Simulation summary

RPBE at r2SCAN's lattice predicts that the boron–aluminum complex (B(Mg)–Al(Mg)) in periclase (MgO) (q = +1, point group Cs) has an average B–O bond length over 3 bonds to the defect B of 1.545 angstrom and an average Al–O bond length over 4 bonds to the defect Al of 1.950 angstrom.